First-principles data

1. MnFe5 [P6/mmm]: MEAM (force field) (remark: doubtful: the cell and its end members may not have kept one structure) energy of mixing from Fe and Mn in the P6/mmm structure 10.65 meV/atom